First-principles data

When a neutral missing lithium atom (VLi) (next to 4 Li and 4 Sb) in Li2PdSb (#216) (32-atom supercell) is calculated with GGA-PBEsol, the density of states within about 0.4 eV of the Fermi level is 0.328 states/eV per atom. We ran HSE on Co substituting for Pd in PdZn7 (Fm-3m) (1 in 4) (remark: doubtful) and found that its density of states within about 0.4 eV of the Fermi level is 0.187 states/eV per atom. When a neutral missing molybdenum atom (VMo) in MoIrCo3Ni3 (#115) (32-atom supercell) is calculated with MS-B86bl, the density of states within about 0.4 eV of the Fermi level is 1.027 states/eV per atom, the spin polarisation near the Fermi level is -10.10 %, the net spin moment of the cell is 23.98 μB and the largest spin moment on one atom is 1.811 μB. We ran r2SCAN-L on Cr substituting for Ta in 1T-TaS2 (P-3m1) (1 in 9) and found that its density of states within about 0.4 eV of the Fermi level is 0.436 states/eV per atom, its spin polarisation near the Fermi level is -5.30 %, its net spin moment of the cell is 2.428 μB and its largest spin moment on one atom is 2.568 μB. We ran SCAN+rVV10 on CaRu2Zn2B (P4/mmm) and found that its density of states within about 0.4 eV of the Fermi level is 0.599 states/eV per atom. When a neutral yttrium-on-platinum antisite defect (YPt) in YPtAuIn (#216) (32-atom supercell) is calculated with SCAN+rVV10, the density of states within about 0.4 eV of the Fermi level is 0.446 states/eV per atom. We ran r2SCAN+rVV10+SOC on yttrium at the titanium position (YTi) in B11 TiAu (#129) (1 of 16 replaced) and found that its density of states within about 0.4 eV of the Fermi level is 0.596 states/eV per atom. We ran GGA-PBEsol on manganese at the copper position (MnCu) (site 3 of 4) in Co3Cu4Al (#156) (with 6.25% manganese) and found that its density of states within about 0.4 eV of the Fermi level is 0.718 states/eV per atom, its spin polarisation near the Fermi level is -46.97 %, its net spin moment of the cell is 23.19 μB and its largest spin moment on one atom is 3.252 μB.